Calculated properties

| formula | case | functional | remark | harmonic vibrational wavenumber ν̃ [cm-1] |
|---|---|---|---|---|
| H-terminated Si(100)-(2×1) (one H per dimer atom) | gain peak (mostly the Si-H stretch of SiH bonded to Ru and three Si) in the infrared difference spectrum (after less before, reacting groups only, field normal to the surface, 20 cm-1 line width) of the step Si-H* + RuCp2 → Si-Ru(C5H5)* + CpH, 1.2 nm² cell | r2SCAN+rVV10 | the product may have lower forms | 2022 |
| hydroxylated (101) face of α-cristobalite SiO<sub>2</sub> with 4.9 OH nm⁻² present as single silanols | band of the rock of NH2 bonded to Mo (one mode per cell) at the reacting site after the step O-MoCl4* + NH3 → O-MoCl3(NH2)* + HCl (earlier: MoCl5 binds at O-H and loses Cl as HCl), 1.6 nm² cell | rev-vdW-DF2 | such values missed their lab check in r2SCAN+rVV10; the product may have lower forms | 730 |